Simulation summary

We ran r2SCAN+rVV10 on a surface Ti atom (bonded to 5 N, and to O of the adsorbate; 0.1 Å below the adsorbate-free surface's top heavy atom; one of 2 alike) beside intact adsorbed hexafluoroacetylacetone (enol) on clean TiN(100) (at a coverage of 0.86/nm²) (remark: at best metastable, as a reacted form is lower) and found that its length of the shortest titanium–nitrogen bond is 2.07 Å, its max. Ti-N bond distance is 2.13 Å and its Ti–O(ads) bond length is 2.21 Å.